Calculations on LaAgSn2 [Cmcm] with r2SCAN meta-GGA yield an interband ε2 (3 eV) of 14 and an interband ε2 (5 eV) of 8.0.